First-principles data

Compound  System  Method  Remark  Result
the reaction ZrCpCl* → Zr(Cp)* + Cl* on Si-terminated ZrSi2(021) (axes c < a < b)  -  optB88-vdW//rev-vdW-DF2  this method puts whole depositions too far uphill  reaction energy (each species adsorbed separately) -0.13 eV
gas-phase ligand exchange Sc(Me-amd)3 + AlH3 → ScH(Me-amd)2 + AlH2(Me-amd)  Me-amd: N,N'-dimethylacetamidinate  ωB97M-V//ωB97X-D3(BJ)  not checked against measurements  reaction enthalpy at 298 K -7.1 kJ/mol; Gibbs energy of reaction at 100 °C and 1 bar -20.7 kJ/mol; Gibbs energy of reaction at 200 °C and 1 bar -25.2 kJ/mol; Gibbs energy of reaction at 300 °C and 1 bar -29.8 kJ/mol; Gibbs energy of reaction at 400 °C and 1 bar -34.6 kJ/mol
Si-Cl cleavage reaction between the HF2⁻ anion and halogen-etched silicon in aqueous media (cluster model: Si(SiH3)3-Cl)  +1 explicit H2O, [etchant] = 1 M, associative route  r2SCAN-D4/SMD//B3LYP-D4  this method missed its lab check; no saddle was found, so a constrained structure stands in for it; with so few waters the separated reactants lie too high, so the etchant seems too reactive  Gibbs energy of the second transition state relative to the separated reactants (Si-Cl breaks, 25 °C) -5.9 kJ/mol
gas-phase dissociation Zr(OMe)4(NHMe2) → Zr(OMe)3(NHMe2) + OCH3  -  r2SCAN-D4//ωB97X-D3(BJ)  not checked against measurements  bond dissociation energy at 0 K 4.59 eV